PBEsol gives HfSiCSn (space group Pmm2) (remark: doubtful) a mean Fermi velocity ⟨vF⟩ of 3.268 10⁵ m/s. mBJ gives KScAg₄O₄ (space group I4̄m2) (at 10 GPa) an effective mass of electrons of 0.55 m_0.